Within r²SCAN, BaAg$_6$Se$_4$ (P$\bar{6}$m2) is found to have a reflectance (450 nm) of 33 %, a reflectance (550 nm) of 33 %, a reflectance (633 nm) of 30 % and a reflectance (650 nm) of 29 %.

Within r²SCAN, Mg$_4$Cu$_2$Zn$_3$ (C2/m) is found to have a reflectance (450 nm) of 75 %, a reflectance (550 nm) of 72 %, a reflectance (633 nm) of 73 % and a reflectance (650 nm) of 73 %.

Co$_2$FeGa (Fm$\bar{3}$m) was studied in r²SCAN, where its reflectance (450 nm) equals 54 %, its reflectance (550 nm) equals 72 %, its reflectance (633 nm) equals 61 % and its reflectance (650 nm) equals 60 %.

TiPt$_4$Zn$_3$ (Pmma) was studied in r²SCAN, where its reflectance (450 nm) equals 53 %, its reflectance (550 nm) equals 53 %, its reflectance (633 nm) equals 54 % and its reflectance (650 nm) equals 55 %.

Pd5Sn7 (I4mm) was studied in r²SCAN, where its reflectance (450 nm) equals 59 %, its reflectance (550 nm) equals 63 %, its reflectance (633 nm) equals 65 % and its reflectance (650 nm) equals 65 %.

Sr2MgAg3 (Fmmm) was studied in r²SCAN, where its reflectance (450 nm) equals 69 %, its reflectance (550 nm) equals 74 %, its reflectance (633 nm) equals 70 % and its reflectance (650 nm) equals 69 %.

Within r²SCAN, Hf$_3$Ru$_4$Sb (R$\bar{3}$m) is found to have a reflectance (450 nm) of 51 %, a reflectance (550 nm) of 48 %, a reflectance (633 nm) of 54 % and a reflectance (650 nm) of 55 %.

Within r²SCAN, NiCo2S4 (Fd-3m) is found to have a reflectance (450 nm) of 45 %, a reflectance (550 nm) of 53 %, a reflectance (633 nm) of 50 % and a reflectance (650 nm) of 50 %.